Computed values

Calculations on gaseous Ta(OH)2F3 with ωB97X-D3(BJ) yield a magnitude of the dipole moment of 1.95 D. Calculations on gaseous Ni(OH)2 with ωB97X-D3(BJ) yield a magnitude of the dipole moment of 0.00 D.